DFT results

At the LDA level, B4AsP3 in Cm shows a volume of 11.8 Å³/atom.